Simulation summary

r2SCAN+rVV10 shifted to the HSE06 gap run on orthorhombic CdGdCsS3 (Cmcm, No. 63) finished: lowest photon energy with direct absorption coefficient α_dir ≥ 1 μm⁻¹ = 3.89 eV, calculated energy difference ΔE (absorption onset minus band gap) = 0.13 eV, lowest photon energy with direct absorption coefficient α_dir ≥ 10 μm⁻¹ = 4.00 eV, direct absorption coefficient at 589 nm = 0.00 per μm, ideal solar cell efficiency η (thickness L = 0.5 μm, direct absorption) = 0.1 %
r2SCAN+rVV10 shifted to the HSE06 gap run on monoclinic C4H5GdN2O7S (P2_1/c, No. 14) finished: lowest photon energy with direct absorption coefficient α_dir ≥ 1 μm⁻¹ = 4.83 eV, calculated energy difference ΔE (absorption onset minus band gap) = 0.00 eV, lowest photon energy with direct absorption coefficient α_dir ≥ 10 μm⁻¹ = 5.10 eV, direct absorption coefficient at 589 nm = 0.00 per μm, ideal solar cell efficiency η (thickness L = 0.5 μm, direct absorption) = 0.0 %
r2SCAN shifted to the HSE06 gap run on orthorhombic ErSeF (Pnma, No. 62) (remark: 4f levels left out) finished: lowest photon energy with direct absorption coefficient α_dir ≥ 1 μm⁻¹ = 3.37 eV, calculated energy difference ΔE (absorption onset minus band gap) = 0.47 eV, lowest photon energy with direct absorption coefficient α_dir ≥ 10 μm⁻¹ = 3.93 eV, direct absorption coefficient at 589 nm = 0.00 per μm, ideal solar cell efficiency η (thickness L = 0.5 μm, direct absorption) = 1.9 %
r2SCAN+rVV10 shifted to the HSE06 gap run on triclinic C15H10BF2NO (P-1, No. 2) finished: lowest photon energy with direct absorption coefficient α_dir ≥ 1 μm⁻¹ = 2.84 eV, calculated energy difference ΔE (absorption onset minus band gap) = 0.05 eV, lowest photon energy with direct absorption coefficient α_dir ≥ 10 μm⁻¹ = 3.10 eV, direct absorption coefficient at 589 nm = 0.00 per μm, ideal solar cell efficiency η (thickness L = 0.5 μm, direct absorption) = 6.5 %
r2SCAN+rVV10 shifted to the HSE06 gap run on monoclinic WRbCsS4 (P2_1/m, No. 11) finished: lowest photon energy with direct absorption coefficient α_dir ≥ 1 μm⁻¹ = 3.04 eV, calculated energy difference ΔE (absorption onset minus band gap) = 0.04 eV, lowest photon energy with direct absorption coefficient α_dir ≥ 10 μm⁻¹ = 3.26 eV, direct absorption coefficient at 589 nm = 0.00 per μm, ideal solar cell efficiency η (thickness L = 0.5 μm, direct absorption) = 4.0 %
r2SCAN+rVV10 shifted to the HSE06 gap run on LiAuI2 (R-3m) finished: lowest photon energy with direct absorption coefficient α_dir ≥ 1 μm⁻¹ = 3.81 eV, calculated energy difference ΔE (absorption onset minus band gap) = 0.62 eV, lowest photon energy with direct absorption coefficient α_dir ≥ 10 μm⁻¹ = 4.64 eV, direct absorption coefficient at 589 nm = 0.00 per μm, ideal solar cell efficiency η (thickness L = 0.5 μm, direct absorption) = 0.5 %
r2SCAN shifted to the HSE06 gap run on triclinic BaGaB4O8(OH)·H2O (P-1, No. 2) finished: lowest photon energy with direct absorption coefficient α_dir ≥ 1 μm⁻¹ = 7.30 eV, calculated energy difference ΔE (absorption onset minus band gap) = 0.46 eV, lowest photon energy with direct absorption coefficient α_dir ≥ 10 μm⁻¹ = 8.27 eV, direct absorption coefficient at 589 nm = 0.00 per μm, ideal solar cell efficiency η (thickness L = 0.5 μm, direct absorption) = 0.0 %
r2SCAN shifted to the HSE06 gap run on monoclinic Rb2LiLaB2O6 (P2_1/c, No. 14) finished: lowest photon energy with direct absorption coefficient α_dir ≥ 1 μm⁻¹ = 6.49 eV, calculated energy difference ΔE (absorption onset minus band gap) = 0.67 eV, lowest photon energy with direct absorption coefficient α_dir ≥ 10 μm⁻¹ = 6.93 eV, direct absorption coefficient at 589 nm = 0.00 per μm, ideal solar cell efficiency η (thickness L = 0.5 μm, direct absorption) = 0.0 %
r2SCAN shifted to the HSE06 gap run on monoclinic AlScLa2S6 (P2_1/c, No. 14) finished: lowest photon energy with direct absorption coefficient α_dir ≥ 1 μm⁻¹ = 3.16 eV, calculated energy difference ΔE (absorption onset minus band gap) = 0.36 eV, lowest photon energy with direct absorption coefficient α_dir ≥ 10 μm⁻¹ = 3.44 eV, direct absorption coefficient at 589 nm = 0.00 per μm, ideal solar cell efficiency η (thickness L = 0.5 μm, direct absorption) = 3.2 %
r2SCAN+U+rVV10 shifted to the HSE06 gap run on monoclinic VOBrCl (C2, No. 5) finished: lowest photon energy with direct absorption coefficient α_dir ≥ 1 μm⁻¹ = 2.80 eV, calculated energy difference ΔE (absorption onset minus band gap) = 0.01 eV, lowest photon energy with direct absorption coefficient α_dir ≥ 10 μm⁻¹ = 3.10 eV, direct absorption coefficient at 589 nm = 0.00 per μm, ideal solar cell efficiency η (thickness L = 0.5 μm, direct absorption) = 7.1 %
r2SCAN+rVV10 shifted to the HSE06 gap run on tetragonal ZnLiPSe4 (I-4, No. 82) finished: lowest photon energy with direct absorption coefficient α_dir ≥ 1 μm⁻¹ = 3.16 eV, calculated energy difference ΔE (absorption onset minus band gap) = 0.55 eV, lowest photon energy with direct absorption coefficient α_dir ≥ 10 μm⁻¹ = 3.55 eV, direct absorption coefficient at 589 nm = 0.00 per μm, ideal solar cell efficiency η (thickness L = 0.5 μm, direct absorption) = 2.7 %
r2SCAN+rVV10 shifted to the HSE06 gap run on triclinic C12H5Cl5 (P-1, No. 2) finished: lowest photon energy with direct absorption coefficient α_dir ≥ 1 μm⁻¹ = 4.47 eV, calculated energy difference ΔE (absorption onset minus band gap) = 0.11 eV, lowest photon energy with direct absorption coefficient α_dir ≥ 10 μm⁻¹ = 4.47 eV, direct absorption coefficient at 589 nm = 0.00 per μm, ideal solar cell efficiency η (thickness L = 0.5 μm, direct absorption) = 0.0 %
r2SCAN+U+rVV10 shifted to the HSE06 gap run on monoclinic CrBa2RbBr8 (P2/m, No. 10) finished: lowest photon energy with direct absorption coefficient α_dir ≥ 1 μm⁻¹ = 3.21 eV, calculated energy difference ΔE (absorption onset minus band gap) = 0.18 eV, lowest photon energy with direct absorption coefficient α_dir ≥ 10 μm⁻¹ = 3.64 eV, direct absorption coefficient at 589 nm = 0.00 per μm, ideal solar cell efficiency η (thickness L = 0.5 μm, direct absorption) = 2.9 %
r2SCAN shifted to the HSE06 gap run on triclinic OsLi7O6 (P1, No. 1) finished: lowest photon energy with direct absorption coefficient α_dir ≥ 1 μm⁻¹ = 2.90 eV, calculated energy difference ΔE (absorption onset minus band gap) = 0.07 eV, lowest photon energy with direct absorption coefficient α_dir ≥ 10 μm⁻¹ = 3.11 eV, direct absorption coefficient at 589 nm = 0.00 per μm, ideal solar cell efficiency η (thickness L = 0.5 μm, direct absorption) = 5.0 %
r2SCAN+rVV10 shifted to the HSE06 gap run on monoclinic AgNaCsBr3 (P2_1/m, No. 11) finished: lowest photon energy with direct absorption coefficient α_dir ≥ 1 μm⁻¹ = 3.77 eV, calculated energy difference ΔE (absorption onset minus band gap) = 0.03 eV, lowest photon energy with direct absorption coefficient α_dir ≥ 10 μm⁻¹ = 4.21 eV, direct absorption coefficient at 589 nm = 0.00 per μm, ideal solar cell efficiency η (thickness L = 0.5 μm, direct absorption) = 0.4 %
r2SCAN shifted to the HSE06 gap run on NaLaTi2O6 (Pmn21) finished: lowest photon energy with direct absorption coefficient α_dir ≥ 1 μm⁻¹ = 3.84 eV, calculated energy difference ΔE (absorption onset minus band gap) = 0.17 eV, lowest photon energy with direct absorption coefficient α_dir ≥ 10 μm⁻¹ = 4.16 eV, direct absorption coefficient at 589 nm = 0.00 per μm, ideal solar cell efficiency η (thickness L = 0.5 μm, direct absorption) = 0.2 %
r2SCAN+rVV10 shifted to the HSE06 gap run on monoclinic TiLaCsS4 (P2_1/m, No. 11) finished: lowest photon energy with direct absorption coefficient α_dir ≥ 1 μm⁻¹ = 3.40 eV, calculated energy difference ΔE (absorption onset minus band gap) = 0.19 eV, lowest photon energy with direct absorption coefficient α_dir ≥ 10 μm⁻¹ = 3.57 eV, direct absorption coefficient at 589 nm = 0.00 per μm, ideal solar cell efficiency η (thickness L = 0.5 μm, direct absorption) = 1.7 %
r2SCAN shifted to the HSE06 gap run on orthorhombic FeMg2Na2H8 (Pbam, No. 55) finished: lowest photon energy with direct absorption coefficient α_dir ≥ 1 μm⁻¹ = 4.39 eV, calculated energy difference ΔE (absorption onset minus band gap) = 0.36 eV, lowest photon energy with direct absorption coefficient α_dir ≥ 10 μm⁻¹ = 6.23 eV, direct absorption coefficient at 589 nm = 0.00 per μm, ideal solar cell efficiency η (thickness L = 0.5 μm, direct absorption) = 0.0 %
r2SCAN+rVV10 shifted to the HSE06 gap run on monoclinic C8H8BrNO2 (P2_1, No. 4) finished: lowest photon energy with direct absorption coefficient α_dir ≥ 1 μm⁻¹ = 3.57 eV, calculated energy difference ΔE (absorption onset minus band gap) = 0.23 eV, lowest photon energy with direct absorption coefficient α_dir ≥ 10 μm⁻¹ = 3.58 eV, direct absorption coefficient at 589 nm = 0.00 per μm, ideal solar cell efficiency η (thickness L = 0.5 μm, direct absorption) = 0.9 %
r2SCAN+U+rVV10 shifted to the HSE06 gap run on triclinic C7H14MnO12 (P-1, No. 2) finished: lowest photon energy with direct absorption coefficient α_dir ≥ 1 μm⁻¹ = 3.10 eV, calculated energy difference ΔE (absorption onset minus band gap) = 0.01 eV, lowest photon energy with direct absorption coefficient α_dir ≥ 10 μm⁻¹ = 4.60 eV, direct absorption coefficient at 589 nm = 0.00 per μm, ideal solar cell efficiency η (thickness L = 0.5 μm, direct absorption) = 2.6 %
r2SCAN+rVV10 shifted to the HSE06 gap run on triclinic C9H7BN10 (P-1, No. 2) finished: lowest photon energy with direct absorption coefficient α_dir ≥ 1 μm⁻¹ = 3.60 eV, calculated energy difference ΔE (absorption onset minus band gap) = 0.09 eV, lowest photon energy with direct absorption coefficient α_dir ≥ 10 μm⁻¹ = 3.80 eV, direct absorption coefficient at 589 nm = 0.00 per μm, ideal solar cell efficiency η (thickness L = 0.5 μm, direct absorption) = 0.9 %
r2SCAN shifted to the HSE06 gap run on monoclinic BeK2Si4O10 (P2_1/c, No. 14) finished: lowest photon energy with direct absorption coefficient α_dir ≥ 1 μm⁻¹ = 7.03 eV, calculated energy difference ΔE (absorption onset minus band gap) = 0.45 eV, lowest photon energy with direct absorption coefficient α_dir ≥ 10 μm⁻¹ = 8.62 eV, direct absorption coefficient at 589 nm = 0.00 per μm, ideal solar cell efficiency η (thickness L = 0.5 μm, direct absorption) = 0.0 %
r2SCAN shifted to the HSE06 gap run on SrY2O4 (Pnma) finished: lowest photon energy with direct absorption coefficient α_dir ≥ 1 μm⁻¹ = 5.96 eV, calculated energy difference ΔE (absorption onset minus band gap) = 0.66 eV, lowest photon energy with direct absorption coefficient α_dir ≥ 10 μm⁻¹ = 6.46 eV, direct absorption coefficient at 589 nm = 0.00 per μm, ideal solar cell efficiency η (thickness L = 0.5 μm, direct absorption) = 0.0 %
r2SCAN+rVV10 shifted to the HSE06 gap run on trigonal HfMgCl6 (P-31c, No. 163) finished: lowest photon energy with direct absorption coefficient α_dir ≥ 1 μm⁻¹ = 5.50 eV, calculated energy difference ΔE (absorption onset minus band gap) = 0.08 eV, lowest photon energy with direct absorption coefficient α_dir ≥ 10 μm⁻¹ = 5.61 eV, direct absorption coefficient at 589 nm = 0.00 per μm, ideal solar cell efficiency η (thickness L = 0.5 μm, direct absorption) = 0.0 %